Computed values

## orthorhombic NaAs2F7 (space group No. 44), gap: HSE06, wavelength: 589, thickness: 500
r²SCAN+rVV10 with independent particles and HSE06's gap, where absorption reaches 1 per μm results
remark: by direct transitions alone, 0.44 eV above the indirect gap
photon energy at which the absorption coefficient reaches 1 μm⁻¹: 6.84 eV

## V2O3 (space group P21/m), gap: HSE06, wavelength: 589, thickness: 500
r²SCAN+U with independent particles and HSE06's gap, where absorption reaches 1 per μm results
remark: by direct transitions alone, 0.51 eV above the indirect gap
photon energy at which the absorption coefficient reaches 1 μm⁻¹: 2.10 eV

## orthorhombic ThCuRbTe3 (space group No. 63), gap: HSE06, wavelength: 589, thickness: 500
r²SCAN+rVV10 with independent particles and HSE06's gap, where absorption reaches 1 per μm results
remark: by direct transitions alone, 0.47 eV above the indirect gap
photon energy at which the absorption coefficient reaches 1 μm⁻¹: 2.16 eV

## orthorhombic GaLu3O6 (space group No. 36), gap: HSE06, wavelength: 589, thickness: 500
r²SCAN with independent particles and HSE06's gap, where absorption reaches 1 per μm results
remark: by direct transitions alone, 0.26 eV above the indirect gap
photon energy at which the absorption coefficient reaches 1 μm⁻¹: 5.39 eV

## tetragonal CdAs (space group No. 136), gap: HSE06, wavelength: 589, thickness: 500
r²SCAN+rVV10 with independent particles and HSE06's gap, where absorption reaches 1 per μm results
photon energy at which the absorption coefficient reaches 1 μm⁻¹: 0.52 eV

## orthorhombic Ni3Rb2Se4 (space group No. 70), gap: G0W0, wavelength: 589, thickness: 500
r²SCAN+rVV10 with independent particles and G0W0's gap, where absorption reaches 1 per μm results
remark: by direct transitions alone, 0.32 eV above the indirect gap
photon energy at which the absorption coefficient reaches 1 μm⁻¹: 1.60 eV

## IrPS (space group Pca21), gap: HSE06, wavelength: 589, thickness: 500
r²SCAN+rVV10 with independent particles and HSE06's gap, where absorption reaches 1 per μm results
remark: by direct transitions alone, 0.81 eV above the indirect gap
photon energy at which the absorption coefficient reaches 1 μm⁻¹: 3.34 eV

## PbF2 (space group P-62m), gap: HSE06, wavelength: 589, thickness: 500
r²SCAN+rVV10 with independent particles and HSE06's gap, where absorption reaches 1 per μm results
photon energy at which the absorption coefficient reaches 1 μm⁻¹: 4.76 eV

## orthorhombic SnPbO2 (space group No. 51), gap: HSE06, wavelength: 808, thickness: 500
r²SCAN+rVV10 with independent particles and HSE06's gap, where absorption reaches 1 per μm results
photon energy at which the absorption coefficient reaches 1 μm⁻¹: 0.98 eV

## Ba2ScVO6 (space group Fm-3m), gap: HSE06, wavelength: 589, thickness: 500
r²SCAN+rVV10 with independent particles and HSE06's gap, where absorption reaches 1 per μm results
remark: by direct transitions alone, 0.30 eV above the indirect gap
photon energy at which the absorption coefficient reaches 1 μm⁻¹: 3.01 eV

## tetragonal lanthanum phosphate (space group No. 141), gap: HSE06, wavelength: 257, thickness: 500
r²SCAN with independent particles and HSE06's gap, where absorption reaches 1 per μm results
photon energy at which the absorption coefficient reaches 1 μm⁻¹: 7.40 eV

## monoclinic Cs2RbKO4 (space group No. 5), gap: HSE06, wavelength: 589, thickness: 500
r²SCAN with independent particles and HSE06's gap, where absorption reaches 1 per μm results
photon energy at which the absorption coefficient reaches 1 μm⁻¹: 3.70 eV